{"formula": "LaAuGaAl2", "sg": "Imm2", "xc": "MACE-MPA-0 (machine-learned potential)", "lowest optical-branch frequency at the BZ center (negative for an imaginary mode) [cm⁻¹]": 57.77}
{"formula": "In2AlNSb2", "sg": "I-4m2", "xc": "PET-OMAD-S (machine-learned potential)", "lowest optical-branch frequency at the BZ center (negative for an imaginary mode) [cm⁻¹]": 44.23}
{"formula": "PbBrI", "sg": "R-3m", "case": "(0001) in-plane biaxial strain of +1%", "xc": "DFT (LDA)", "lowest optical-branch frequency at the BZ center (negative for an imaginary mode) [cm⁻¹]": 18.69}
{"formula": "ordered Sn0.25Si0.25Ge0.5", "sg": "P3m1", "case": "+4.5% uniaxial deformation along [1-100]", "xc": "SG4", "remark": "doubtful: differences from other cells or methods may come from unequal k-meshes, smearings or other settings", "lowest optical-branch frequency at the BZ center (negative for an imaginary mode) [cm⁻¹]": 31.94}